Simulation summary

Task: estimate the vdW-DF3-opt2 result for tetragonal Zn2CaSi2(100) surface (I4/mmm) (6.3 Å film) (remark: doubtful: it includes the strain energy of another functional's geometry).
Answer: specific surface energy 1.04 J m⁻²

Q: What does DFT-r2SCAN give for orthorhombic Sc3Se(001) surface (Cmcm) (12.7 Å film)?
A: The specific surface energy is 1.50 J m⁻².

Q: What does DFT-HSE06 give for orthorhombic ordered TaRhGa0.5Al0.5 (Amm2)?
A: The mean density of states in a window of roughly ±0.4 eV centred on EF is 0.368 states/eV per atom.

Task: estimate the DFT-r2SCAN result for a neutral Sc-on-Y antisite in YScGe2 (Pmc21) (32-atom cell).
Answer: mean density of states in a window of roughly ±0.4 eV centred on EF 0.462 states/eV per atom

Task: estimate the HSEsol result for a ruthenium substitutional on iridium (13-fold site) in tetragonal Al4Ir5Hf (P4/mmm) (1 in 20).
Answer: mean density of states in a window of roughly ±0.4 eV centred on EF 0.145 states/eV per atom

Task: estimate the WC result for Sb substituting for Ti (site 1 of 2) in Cu2Ti3O8 (C2/m) (1 in 6) (remark: not the ground state; doubtful).
Answer: calculated widest gap in the density of states around EF 0.848 eV

Task: estimate the HSE12s result for cubic AlNiCoFe (F-43m).
Answer: mean density of states in a window of roughly ±0.4 eV centred on EF 0.105 states/eV per atom, spin polarization around the Fermi energy 90.88 % and max. atomic spin moment ms 3.653 Bohr magnetons

Task: estimate the HSEsol result for a thin film exposing the (110) face of GaN (about 8 Å thick).
Answer: calculated Eg 0.19 eV

Q: What does DFT-r2SCAN give for a titanium substitutional on hafnium (6-fold site) in cubic RhHf2 (Fd-3m) (1 in 16)?
A: The mean density of states in a window of roughly ±0.4 eV centred on EF is 0.845 states/eV per atom.

Q: What does DFT-r2SCAN give for N substituting for Se (site 2 of 2) in Cd3SSe2 (P31m) (8.33% N)?
A: The lattice constant a is 7.329 Å, the c is 6.939 Å, the average of the 4 shortest interatomic distances from the doping site is 2.192 Å and the relative change in volume per atom is -3.231 %.

Q: What does DFT-r2SCAN give for an actinium substitutional on barium in rhombohedral TaLaBa2O6 (R-3) (1 in 8)?
A: The ΔE_sub is 0.75 eV.

Task: estimate the DFT-HSE06 result for tetragonal Zn2GeTe4(101) surface (I-42m) (16.0 Å film).
Answer: electron affinity 4.08 eV